Calculated properties

luzonite AlAs₄Ga₃ by PBEsol => energy relative to the composition-weighted average of AlAs and GaAs in their F4̄3m forms 2.610 meV per atom